At the DFT (r2SCAN) level, BaTiO3 (P4mm) (tetragonal perovskite structure, in shear on (011) along [100], other stresses relaxed) (remark: not checked against measurements; in r2SCAN the structure is unstable, or nearly so, even before it's strained; earlier instabilities weren't tested) shows an engineering shear strain at peak shear stress of 15.8 %.
At the DFT (r2SCAN) level, platinum at the Σ19 (116)[11̄0] symmetric tilt boundary of body-centered cubic Mo (0.61 nm² per solute atom) (remark: this method missed its lab check) shows an impurity segregation energy from substitutional solution in bulk molybdenum, energetically most favourable site (negative if bound) of -1.62 eV.
According to hybrid DFT (HSE06), the Li_Al defect in ordered AlSb₀.₇₅As₀.₂₅ (P4̄3m, No. 215) (ordered phase of the alloy) has a zero-phonon line energy E_ZPL for capture of an electron by the defect with charge -1 of 0.94 eV, a relaxation energy E_rel (electron capture, initial charge -1) of 0.19 eV, a mean phonon energy of the q → q − 1 electron-capture transition with q = -1 of 32 meV, a lower bound on the Huang–Rhys factor S for electron capture in charge state -1 of 5.9, a classical barrier for nonradiative electron capture in the -1 charge state of 0.74 eV and a PL band maximum ħω_max for radiative capture of a CBM electron in charge state -1 of 0.75 eV.
According to PBEsol on HSE06 geometries, the Nb_Zr-V_O complex in monoclinic zirconium(IV) oxide (charge -2, spin 1/2, on the O site with 4 Zr at a mean 2.21 Å, about C1 symmetry, nucleus: O with 2 Zr at 2.02 to 2.04 Å and 1 Nb at 2.07 Å, 2.07 Å from the atom with the most spin) (remark: the sign means little, as η is near 1) has a ¹⁷O quadrupole coupling constant of 0.60 MHz.